First-principles data

HfPdCuGa in F-43m | MACE-MPA-0 (machine-learned potential) (remark: without LO-TO splitting) | ω$_{max}$(Γ): 159 cm⁻¹
Ag$_{3}$SbS$_{2}$Se$_{2}$ in C2 | HSE06 | formation energy: -0.19 eV/atom
InAlPAs in Pmm2, -0.75% uniaxial strain along [001] | rMS-RPBEl | calculated direct gap E$_{g}$,dir: 1.107 eV
Li$_{2}$In$_{2}$S$_{3}$Se in C2 | LDA | calculated VBM–CBM gap: 1.95 eV
Pt$_{3}$Ag$_{2}$Cu in P$\bar{3}$m1, -2% uniaxial strain along [11-20] | EAM (force field) | elastic strain energy: 3.697 meV/atom | uniaxial stress σ (positive in tension): -4.137 GPa
LuZn$_{2}$In in Fm$\bar{3}$m | PBEsol | formation energy: -0.24 eV/atom
ZrSnC$_{2}$ in P3m1 | PET-OMAD-S (machine-learned potential) | volume: 16.1 Å³ per atom
C49 hafnium digermanide, +2% uniaxial strain along [001], other dimensions held | HSE06 | electronic DOS in a window of about ±0.2 eV centered on the Fermi energy: 0.264 states/eV per atom | elastic strain energy: 5.044 meV/atom | uniaxial stress σ (positive in tension): 4.262 GPa
SnSi$_{4}$ in C2/m | r2SCAN | formation energy: 0.09 eV/atom
Sc$_{2}$ZrPt$_{3}$ in Immm | HSE06 | formation energy: -1.33 eV/atom
Sn3Pb2SeTe4 in C2/m | r2SCAN | volume: 32.2 Å³ per atom
In5P2As3 in I-4m2 | MACE-MPA-0 (machine-learned potential) | isotropic shear modulus μ (Hill approximation): 23.62 GPa | Young's modulus (Voigt–Reuss–Hill average): 62.55 GPa | elastic stiffness c11: 97.33 GPa | elastic stiffness c12: 30.84 GPa | elastic stiffness c13: 49.72 GPa | elastic stiffness c33: 77.42 GPa
Mg6Tl2N in Fm-3m | r2SCAN | electronic DOS in a window of about ±0.4 eV centered on the Fermi energy: 0.371 states/eV per atom
K$_{2}$SnPbF$_{6}$ in Pm | rev-vdW-DF2 (remark: doubtful: it includes the strain energy of another functional's geometry) | formation energy: -2.60 eV/atom
Au$_{4}$GeBi$_{2}$S in I4/mmm | PBEsol | volume: 20.9 Å³ per atom
La6MnZnN2 in I4/mmm | PBEsol | volume: 23.2 Å³ per atom
half-Heusler lithium zinc nitride, +1% uniaxial strain along [111], other dimensions held | PBEsol | lowest zone-center optical phonon frequency (negative if imaginary): 325.2 cm⁻¹
ScNb$_{2}$Si in P4/mmm | PET-OMat-S (machine-learned potential) | lowest zone-center optical phonon frequency (negative if imaginary): 112.0 cm⁻¹
YLu$_{3}$S$_{8}$ in P1 | rev-vdW-DF2 | calculated direct gap E$_{g}$,dir: 2.041 eV
V$_{2}$IrC in R3m, +0.5% uniaxial strain along [11-20] | PET-OMat-S (machine-learned potential) | elastic strain energy: 0.377 meV/atom | uniaxial stress σ (positive in tension): 1.962 GPa
Cu2CoGeSe4 in I-42m | PET-OMat-S (machine-learned potential) | volume: 22.0 Å³ per atom
Li$_{2}$TaBiO$_{6}$ in R3 | HSE06 | lowest zone-center optical phonon frequency (negative if imaginary): 154.5 cm⁻¹
B2 IrAl, -2.25% uniaxial strain along [001] | r2SCAN | lowest zone-center optical phonon frequency (negative if imaginary): 298.6 cm⁻¹
RbTlBa2Br6 in R3 | r2SCAN (remark: without LO-TO splitting) | ω$_{max}$(Γ): 131 cm⁻¹
SnGeO$_{4}$ in I$\bar{4}$m2, -1% biaxial strain in the (001) plane | PET-OMAD-S (machine-learned potential) | volume: 12.0 Å³ per atom
KTlI$_{2}$ in R3m | TASK | harmonic average of the effective mass of holes over crystal directions: 1.525 m_0
Sr$_{4}$SnPbO$_{8}$ in C2/m | LDA | calculated direct gap E$_{g}$,dir: 2.222 eV
Ti$_{3}$TaIn$_{2}$ in P4/mmm, at 5 GPa | r2SCAN | volume strain ε$_{V}$: -3.864 %
CaBeSi2As4 in I-4 | PBEsol (remark: doubtful) | average ε$_{∞}$: 11.89 | orientationally averaged refractive index in the long-wavelength limit: 3.448
tungsten mononitride (WN) in Pnma | MS-PBEl | electronic DOS in a window of about ±0.2 eV centered on the Fermi energy: 0.405 states/eV per atom
Cd$_{2}$In$_{3}$AlO$_{8}$ in R$\bar{3}$m | r2SCAN (remark: doubtful) | harmonic average of the effective mass of holes over crystal directions: 1.483 m_0
CsNaMoCl$_{6}$ in P312, +2.4% biaxial strain in the (0001) plane | PBEsol+DMFT | calculated VBM–CBM gap: 0.00 eV